{"formula": "a-InGaZnO4 cooled at a rate of 3 × 10¹² K/s", "case": "O atom (bonded to 2 In and 2 Zn; 2.86 Å from the defect) at an O vacancy (charge 0; the missing O was bonded to 3 In and 1 Zn; nearest metals Zn at 1.7 Å, In at 1.8 Å, In at 2.6 Å, In at 3.1 Å and In at 3.3 Å)", "xc": "r2SCAN", "remark": "not checked against measurements; a learned potential made the glass; with the core hole its sign may differ", "initial-state O 1s core-level binding energy shift relative to the O average in the defect-free film [eV]": -0.47, "initial-state chemical shift of the O 1s XPS binding energy from the same atom's defect-free value [eV]": 0.11}
{"formula": "hydroxylated wurtzite ZnO(10-10) with 3.0 terminal OH, 3.0 bridging OH and 3.0 H2O per nm², with BCl3 adsorbed", "case": "intact molecule, surface coverage 0.75 nm^-2", "xc": "r2SCAN+rVV10", "remark": "at best metastable, as a reacted form is lower in r2SCAN+rVV10; a bond of the surface opens", "deformation energy of the substrate [eV]": 1.47, "molecular deformation energy on adsorption [eV]": 1.81, "interaction energy of adsorbate and substrate frozen in their adsorbed geometries [eV]": -5.20, "nonlocal correlation contribution to the adsorption energy (dispersion) [eV]": -0.35, "change in zero-point energy upon adsorption [eV]": 0.03, "highest adsorbate harmonic frequency [cm-1]": 1079}
{"formula": "zinc-blende GeSi", "case": "erbium incorporated on the germanium sublattice, Δμ_Er = 0 eV, Δμ_Ge = 0 eV, relative to the elemental phases", "xc": "r2SCAN with HSE06 band edges", "remark": "not converged with the cell's size; the guest's 4f shell is frozen; not checked against measurements", "formation energy at the VBM for charge state +1 [eV]": 2.20, "formation energy at the VBM for charge state 0 [eV]": 2.42}
{"formula": "the gas-phase abstraction NbBr5 + SiH3 → NbBr4 + SiH3Br", "xc": "ωB97M-V//ωB97X-D3(BJ)", "remark": "this method missed its lab check on transition metals' reaction enthalpies", "heat of reaction ΔH at 298 K [kJ mol⁻¹]": -206.4, "Gibbs free energy of reaction at 100 °C and 1 bar [kJ mol⁻¹]": -212.5, "Gibbs free energy of reaction at 200 °C and 1 bar [kJ mol⁻¹]": -213.6, "Gibbs free energy of reaction at 300 °C and 1 bar [kJ mol⁻¹]": -214.6, "Gibbs free energy of reaction at 400 °C and 1 bar [kJ mol⁻¹]": -215.5}
{"formula": "reaction Ru(CH2CHCH2)2(cod)(g) + 5/3 chd(g) → Ru(s) + 5/3 cyclo[CH2CH2CH2CH2CHCH](g) + 14/3 CH2CCH2(g)", "case": "chd: 1,3-cyclohexadiene, cod: 1,5-cyclooctadiene", "xc": "rev-vdW-DF2", "remark": "this method missed its lab check, putting depositions too far uphill", "reaction energy (electronic) [eV]": 5.16, "free energy of reaction, ΔG_r, at 200 °C and a partial pressure of 1 bar for each gas [eV]": 1.22, "free energy of reaction, ΔG_r, at 300 °C and a partial pressure of 1 bar for each gas [eV]": 0.50, "free energy of reaction, ΔG_r, at 400 °C and a partial pressure of 1 bar for each gas [eV]": -0.22}
{"formula": "TiSi2", "sg": "Fddd", "case": "palladium incorporated on the titanium sublattice, cell axes in order of increasing length a, b, c", "xc": "r2SCAN", "ΔV_rel, 192-site supercell [Å^3]": -0.7, "minimum interatomic distance between the defect atom and Si [angstrom]": 2.57, "Bader charge of the Pd defect atom [e]": -0.63}
{"formula": "ion-pair process e⁻ + WCl5(OH2) → [WCl5]⁻ + [H2O]⁺ + e⁻ (gas phase)", "xc": "ωB97M-V//ωB97X-D3(BJ)", "remark": "not checked against measurements", "0 K thermochemical threshold energy [eV]": 9.54}
{"formula": "tetragonal (P42/nmc) Hf0.5Zr0.5O2 with Y on 6.25% of the cation sites and compensating vacancies on 1.56% of the O sites", "case": "clamped to the polar phase's (001) plane at +3% biaxial strain, in its own lowest orientation, one quasi-random Hf15Zr15Y2O63 cell", "xc": "PBEsol", "remark": "the same calculation in r2SCAN+rVV10 missed its lab check; the tetragonal cell is distorted, and is tetragonal only on average", "total energy relative to the ferroelectric orthorhombic (Pca2_1) film [meV per formula unit]": -6.5}